Calculated properties

Within LAK on r2SCAN geometries, an O atom (bonded to 3 In and 1 Zn at 2.13 to 2.20 Å) in amorphous In-Ga-Zn oxide (In:Ga:Zn = 3:1:2) (defect-free, quenched sample 7) (remark: such values missed their lab check; a learned potential made the glass; the sign means little, as η is near 1) is found to have a ¹⁷O quadrupole coupling C_Q (eQV_zz/h) of -1.09 MHz.
An O atom (bonded to 1 In, 1 Ga and 2 Zn; 3.68 Å from the defect) at an O vacancy (charge +2; the missing O was bonded to 1 In, 1 Ga and 2 Zn; nearest metals Zn at 1.8 Å, Zn at 1.8 Å, Ga at 2.7 Å, In at 3.0 Å and Zn at 3.0 Å) in amorphous InGaZnO4 (cooled at 3 K/ps) was studied in r²SCAN (remark: such values missed their lab check; a learned potential made the glass; includes a lasting rearrangement of the glass), where its ¹⁷O quadrupole coupling C_Q (eQV_zz/h) equals -3.61 MHz and its quadrupolar asymmetry parameter ηQ equals 0.23.
An O atom (bonded to 1 In, 1 Ga and 1 Zn; 3.79 Å from the defect) at interstitial H (charge -1; as H on metal; nearest metals Ga at 1.8 Å, In at 2.0 Å, Zn at 2.5 Å, In at 3.1 Å and Ga at 3.2 Å) in amorphous In-Ga-Zn-O (In:Ga:Zn = 2:1:1) was studied in HSE06 on r2SCAN geometries (remark: such values missed their lab check; a learned potential made the glass; usually not the lowest form at this charge), where its ¹⁷O quadrupole coupling C_Q (eQV_zz/h) equals 5.05 MHz.
Within r²SCAN, an O atom (bonded to 4 Zn; 3.06 Å from the defect) at an O vacancy (charge 0; the missing O was bonded to 2 In and 2 Zn; nearest metals Zn at 1.7 Å, Zn at 1.8 Å, In at 2.4 Å, In at 2.7 Å and Zn at 2.7 Å) in amorphous In-Ga-Zn oxide (In:Ga:Zn = 5:1:3) (remark: such values missed their lab check; a learned potential made the glass) is found to have a ¹⁷O quadrupole coupling C_Q (eQV_zz/h) of 2.59 MHz and a quadrupolar asymmetry parameter ηQ of 0.69.
Within LAK on r2SCAN geometries, an O atom (bonded to 2 In and 2 Ga; 2.72 Å from the defect) at an O vacancy (charge 0; the missing O was bonded to 1 In and 2 Ga; nearest metals Ga at 1.7 Å, Ga at 1.7 Å, In at 2.5 Å, In at 2.9 Å and Ga at 3.2 Å) in indium gallium oxide (amorphous, 1 In per 1 Ga) (remark: such values missed their lab check; a learned potential made the glass) is found to have a ¹⁷O quadrupole coupling C_Q (eQV_zz/h) of -0.86 MHz.
An O atom (bonded to 4 In; 2.48 Å from the defect) at an O vacancy (charge +2; the missing O was bonded to 4 In; nearest metals In at 1.8 Å, In at 2.2 Å, In at 2.2 Å, In at 2.8 Å and In at 3.6 Å) in amorphous In-Ga-Zn-O (In:Ga:Zn = 5:1:6) was studied in LAK on r2SCAN geometries (remark: such values missed their lab check; a learned potential made the glass; includes a lasting rearrangement of the glass), where its ¹⁷O quadrupole coupling C_Q (eQV_zz/h) equals 2.79 MHz.
An O atom (bonded to 2 In, 1 Ga and 1 Zn; 2.50 Å from the defect) at an O vacancy holding one H (charge -1; as H on metal; the missing O was bonded to 2 In and 2 Zn; nearest metals Zn at 2.0 Å, In at 2.3 Å, In at 2.4 Å, Ga at 2.5 Å and Zn at 2.6 Å) in amorphous In-Ga-Zn-O (In:Ga:Zn = 3:1:1) was studied in LAK on r2SCAN geometries (remark: such values missed their lab check; a learned potential made the glass; it may ionize in a larger cell; metals trap two of the electrons, and in HSE06 such forms are almost never as stable as charge +1; the sign means little, as η is near 1), where its ¹⁷O quadrupole coupling C_Q (eQV_zz/h) equals -3.54 MHz.
An O atom (bonded to 2 Ga and 1 Zn; to 3 Ga and 1 Zn without the defect; 2.33 Å from the defect) at an O vacancy holding one H (charge -1; as H on metal; the missing O was bonded to 2 Ga and 2 Zn; nearest metals Ga at 1.4 Å, Ga at 1.7 Å, Ga at 2.1 Å, Ga at 3.0 Å and Ga at 3.6 Å) in amorphous Ga-Zn oxide (Ga:Zn = 5:1) was studied in HSE06 on r2SCAN geometries (remark: such values missed their lab check; a learned potential made the glass; metals trap two of the electrons, and in HSE06 such forms are almost never as stable as charge +1), where its ¹⁷O quadrupole coupling C_Q (eQV_zz/h) equals 5.37 MHz.